We ran PBEsol on Sc2CoGa in P4/mmm and found that its magnetization M is 0.1 μB per atom.
When La<sub>4</sub>IrO<sub>7</sub> in C2/m (at 2 GPa) is calculated with vdW-DF-cx, the density of electronic states g(E) within roughly 0.4 eV on either side of the Fermi level is 0.249 states/eV per atom.
When TiNb<sub>2</sub>Si<sub>2</sub> in P4/mbm (-2.25% biaxial strain in the (001) plane) is calculated with WC, the density of electronic states g(E) within roughly 0.2 eV on either side of the Fermi level is 0.285 states/eV per atom.
We ran PBEsol on Zr<sub>2</sub>FeIn<sub>3</sub> in P6<sub>3</sub>/mmc (remark: not the ground state) and found that its stiffness matrix element C13 is 65.47 GPa, its stiffness matrix element C33 is 192.7 GPa, its stiffness matrix element C44 is 64.20 GPa, its Poisson's ratio ν<sub>H</sub> in the Hill approximation is 0.261, its aggregate compressional wave velocity V<sub>P</sub> is 4.752 km s⁻¹ and its shear sound speed (polycrystalline) is 2.702 km s⁻¹.
We ran HSE06 on Zn<sub>8</sub>S<sub>5</sub>Se<sub>2</sub>Te in P3m1 (+1.5% biaxial strain in the (0001) plane) and found that its calculated direct band gap is 1.249 eV and its median photon energy of the optical transitions is 6.657 eV.
When MgSc<sub>2</sub>SnN<sub>4</sub> in Pmm2 is calculated with optB88-vdW, the hole conductivity effective mass (directional harmonic mean) is 0.307 m₀.
We ran PBEsol on ordered Mg<sub>0.25</sub>Cd<sub>0.75</sub> in Pmmn (on the lattice of MgAg3) and found that its reflectance R at λ = 589 nm is 75.11 %, its extinction coefficient at 589 nm is 6.057, its n at 193 nm is 0.203 and its extinction coefficient at 193 nm is 1.778.
We ran HSE06 on CsMg<sub>4</sub>SbAs<sub>2</sub> in P4/mmm (+2% biaxial strain in the (100) plane, other dimensions held) and found that its avg. NN distance r<sub>NN</sub> is 2.866 Å, its shortest bond length from Mg to its first coordination sphere is 2.636 Å and its largest Mg–ligand distance in the first coordination shell is 3.255 Å.